First-principles data

With r2SCAN+rVV10, we obtain for Y4Al4O11 (P1) a cell volume per atom of 10.6 A^3/atom.